First-principles data

GW (G0W0@PBE) gives tetragonal perovskite TiBaO₃ (-1% biaxial strain in the (100) plane) a theoretical minimum vertical band gap of 3.757 eV. As measured, unstrained TiBaO3 (P4mm) has a smallest direct gap of 3.05 eV (298 K, optical absorption).